Computed values

- HfTiB2 (space group P21/m), neutral B interstitial, 32-atom cell, from the pure elements: SevenNet-l3i5 (machine-learned potential) formation energy 0.60 eV